Within MS2, metallic silver (No. 12) (-2.4% (001) biaxial strain) is found to have a DOS within ~0.2 eV of EF of 0.270 states/eV per atom and a mean Fermi speed of 14.07 10⁵ m/s. Within PBEsol+D3(BJ), LiInO2 (I41/amd) (+1.5% biaxial strain in the (001) plane) is found to have an E_strained − E_unstrained of 4.345 meV per atom and an average in-plane stress (tensile positive) of 3.757 GPa. Within DFT (PBEsol), MgAl₄GeN₆ (No. 8) (same cell size and shape as MgAl₄ZrN₆) is found to have a mean nearest-neighbor separation of 1.906 angstrom and a mean Ge-site bond distance (CN = 4) of 1.915 angstrom. Within DFT (PBEsol), GaAlO₃ (No. 221) is found to have an average volume per atom of 9.6 Å³ per atom.